HSE06 run on Li4CrPu3S8 (R-3m) finished: computed band-gap energy = 1.24 eV